Calculated properties

CrO (P42/mmc), -2.4% biaxial strain in the (001) plane | r2SCAN meta-GGA | maximum spin magnetic moment on a single atom: 3.362 Bohr magnetons | elastic strain energy: 8.144 meV per atom | average in-plane stress (tensile positive): -4.402 GPa
Co3IrGe4 (C2/m, #12) | DFT (PBEsol) | density of states within about 0.2 eV of the Fermi energy: 0.568 states/eV per atom
Ge5Se7 (C2/m, #12), +1% [100] uniaxial strain | DFT (PBEsol) (remark: doubtful) | density of states within about 0.4 eV of the Fermi energy: 0.357 states/eV per atom
CaAu5Ga2 (Immm, #71) | r2SCAN meta-GGA | mean atomic volume: 20 Å³/atom
MnBeSe2 (P-4m2, #115), parallel (FM) spin order | DFT (PBEsol) | mean atomic volume: 20 Å³/atom
KRbNaHoF6 (P42/mmc) | HSE06 hybrid DFT | theoretical bandgap energy: 6.7 eV
Ti3VWN5 (R3m) | MACE-MPA-0 (machine-learned potential) | formation energy per atom: -1.3 eV/atom
Ba2MoO5 (I4mm, #107) | AM05 | electron band mass: 2.27 m₀